K2CaC2O6 in R-3m, rhombohedral, +3% biaxial strain parallel to (0001)
functional: LDA
effective mass of electrons: 1.10 m0

ScCu2InO4 in C2/m, monoclinic, -3% biaxial strain parallel to (001)
functional: GLLB-SC
effective mass of electrons: 0.53 m0

Rb2PbSeSO6 in R-3m, rhombohedral, lattice fixed to that of Rb2CdSeSO6
functional: GGA-PBE
effective mass of electrons: 0.48 m0

Cs2MnSnTe4 in Fddd, orthorhombic, +1.2% axial strain in the [010] direction
functional: BLYP
effective mass of electrons: 0.31 m0

ordered Mg0.5Cd0.5SnO3 in R3, rhombohedral, at 16 gigapascals
functional: GGA-PBE
effective mass of electrons: 0.25 m0

BaNCTeCl in P2_1/m, monoclinic, +1.2% biaxial strain parallel to (100)
functional: GGA-PBE
effective mass of electrons: 1.70 m0

Li2TaPO6 in P4/m, tetragonal
functional: GGA-PBE
effective mass of electrons: 0.51 m0

AlScInN3 in Imm2, orthorhombic
functional: GGA-PBEsol
effective mass of electrons: 0.52 m0

ordered SrHf0.5Ti0.5O3 in P4/m, tetragonal, -1.5% biaxial strain parallel to (001)
functional: GGA-PBE
effective mass of electrons: 0.68 m0

SnGeSiS6 in Cc, monoclinic
functional: LAK
effective mass of electrons: 0.67 m0

ordered Sc0.5Ga0.5N in R-3m, rhombohedral
functional: GGA-PBE
effective mass of electrons: 0.52 m0

LaScTa2S8 in Cm, monoclinic
functional: GGA-PBE
remark: doubtful
effective mass of electrons: 0.63 m0